DFT results

Task: estimate the RPA, on RPBE's structures result for the MgPd8H6(001) surface [#2].
Answer: adsorption energy of CO in the RPA -0.87 eV

Q: What does RPA, on RPBE's structures give for the Sm3Ir4Si4(001) surface [#71]?
A: The adsorption energy of CO in the RPA is -1.89 eV.